[CAM-B3LYP] RbInS2 (space group I4/mcm, no. 140): calculated minimum direct band gap = 5.965 eV